DFT-r2SCAN gives tetragonal Ca<sub>2</sub>Au<sub>4</sub>ZnSn<sub>3</sub> (space group P-4m2, No. 115) a calculated band gap E<sub>g</sub> of 0.00 eV.

DFT-HSE06 predicts that orthorhombic RbGeON (space group Pca2<sub>1</sub>, No. 29) has a calculated band gap E<sub>g</sub> of 4.30 eV.

DFT-HSE06 gives orthorhombic Sr<sub>2</sub>ScAlO<sub>5</sub> (space group Ima2, No. 46) a calculated band gap E<sub>g</sub> of 4.91 eV.

DFT-HSE06 gives Ba3Fe2TcO9 (space group P-3m1) a calculated band gap E<sub>g</sub> of 1.16 eV.

r2SCAN+U+rVV10 predicts that cubic Rb<sub>2</sub>CrBr<sub>6</sub> (space group Fm-3m, No. 225) has a calculated band gap E<sub>g</sub> of 0.00 eV.

DFT-HSE06 predicts that tetragonal KH<sub>4</sub>Cl<sub>5</sub> (space group I4<sub>1</sub>/a, No. 88) has a calculated band gap E<sub>g</sub> of 6.97 eV.

DFT-HSE06 gives monoclinic BaTcO<sub>4</sub>I (space group C2/m, No. 12) a calculated band gap E<sub>g</sub> of 1.18 eV.

DFT-HSE06 predicts that CaCo3V4O12 (space group P1) has a calculated band gap E<sub>g</sub> of 2.21 eV.

DFT-HSE06 gives monoclinic PbH<sub>2</sub>F<sub>6</sub> (space group C2/c, No. 15) a calculated band gap E<sub>g</sub> of 4.36 eV.

DFT-HSE06 predicts that tetragonal SnSb<sub>4</sub>O<sub>12</sub> (space group I4/mmm, No. 139) has a calculated band gap E<sub>g</sub> of 2.54 eV.

DFT-HSE06 predicts that rhombohedral ZnTi<sub>2</sub>(PO<sub>4</sub>)<sub>3</sub> (space group R-3c, No. 167) has a calculated band gap E<sub>g</sub> of 0.47 eV.

DFT-r2SCAN gives orthorhombic BaMg<sub>6</sub>Zn<sub>6</sub> (space group Immm, No. 71) a calculated band gap E<sub>g</sub> of 0.00 eV.

r2SCAN+rVV10 gives Cs2PtCl3F (space group Amm2) a calculated band gap E<sub>g</sub> of 2.41 eV.

r2SCAN+U predicts that orthorhombic RbUMoO<sub>6</sub> (space group Imma, No. 74) has a calculated band gap E<sub>g</sub> of 0.09 eV.

r2SCAN+rVV10 predicts that monoclinic MnTe<sub>3</sub> (space group P2<sub>1</sub>/c, No. 14) has a calculated band gap E<sub>g</sub> of 0.00 eV.

DFT-HSE06 gives monoclinic C<sub>9</sub>H<sub>21</sub>AuBr<sub>5</sub>P (space group Cc, No. 9) a calculated band gap E<sub>g</sub> of 2.73 eV.

DFT-HSE06 gives monoclinic CuH<sub>4</sub>P<sub>2</sub>O<sub>6</sub> (space group P2<sub>1</sub>/c, No. 14) a calculated band gap E<sub>g</sub> of 4.47 eV.

DFT-HSE06 gives trigonal RbYPuCl<sub>6</sub> (space group P-31c, No. 163) a calculated band gap E<sub>g</sub> of 1.78 eV.

r2SCAN+rVV10 gives monoclinic V<sub>3</sub>(P<sub>2</sub>S<sub>6</sub>)<sub>2</sub> (space group C2, No. 5) a calculated band gap E<sub>g</sub> of 0.00 eV.

DFT-r2SCAN predicts that tetragonal AgAu<sub>5</sub> (space group P4/mmm, No. 123) has a calculated band gap E<sub>g</sub> of 0.00 eV.

DFT-HSE06 gives hexagonal KAlGeO<sub>4</sub> (space group P6<sub>3</sub>, No. 173) a calculated band gap E<sub>g</sub> of 5.70 eV.

DFT-HSE06 gives PaFe4P12 (space group Im-3) a calculated band gap E<sub>g</sub> of 1.11 eV.

DFT-HSE06 gives orthorhombic NaNiCo<sub>2</sub>F<sub>8</sub> (space group Cmmm, No. 65) a calculated band gap E<sub>g</sub> of 0.53 eV.

DFT-r2SCAN predicts that trigonal CaLaCu<sub>2</sub>Ga<sub>2</sub> (space group P-3m1, No. 164) has a calculated band gap E<sub>g</sub> of 0.00 eV.